DFT results

When a 2D slab of trigonal HgBr$_{2}$ (mercury dibromide) [P-3m1, No. 164] (2 layers) is calculated with PET-OMat-S+D3(BJ) (machine-learned potential), the cleavage energy is 0.2 J/m^2.